Simulation summary

Q: What does r2SCAN+rVV10 give for the reaction O-[C6H12BO2]* + MoO2Cl2 → O-MoOCl2(O[C6H12BO2])* at a full inhibitor layer of pinacolborane (bound by HBpin + H* → BC6H12O2* + H2; 2.8 per nm²) on non-crystalline SiO₂ with 4.1 surface OH groups per square nanometer (1.45 nm² surface unit cell) (remark: an unconfirmed saddle; one patch of a glass that a learned potential made; the reference layer relaxed to a lower form; the slab has a lower form)?
A: The shorter of the two B-O distances involved in the reaction at the transition state is 1.49 Å, the longer of the two reacting B-O distances at the TS is 1.83 Å and the TS bond length of the reacting Mo–O pair is 2.10 Å.